Crystal & Functional & Remark & Calculated energy gap of the insulator [eV] \\
\hline
amorphous Al0.7Si0.3O1N0.43 on 4H-SiC & dielectric-dependent PBE0 & a learned potential made the glass & 6.12 \\
a-Sc₀.₇Y₀.₃O₀.₉₁N₀.₃₉–4H-SiC interface & dielectric-dependent PBE0 & a learned potential made the glass & 4.03 \\
a-Y₀.₈Hf₀.₂O₀.₉₇N₀.₄₂–4H-SiC interface & dielectric-dependent PBE0 & a learned potential made the glass & 3.96 \\
amorphous Al0.5Ga0.5O0.91N0.39 on GaN & dielectric-dependent PBE0 & a learned potential made the glass & 4.28 \\
a-Al₀.₈Sc₀.₂O₁.₅–4H-SiC interface & dielectric-dependent PBE0 & a learned potential made the glass & 6.98 \\
a-BeCaO₂–GaN interface & dielectric-dependent PBE0 & a learned potential made the glass & 6.09 \\
a-Be₂Y₂O₅–GaN interface & dielectric-dependent PBE0 & a learned potential made the glass & 6.58 \\